Computed values

* trigonal AuSnSb (#156): DFT-PBEsol (remark: doubtful) relative energy E_rel (reference: P-43m structure) -43.47 meV/atom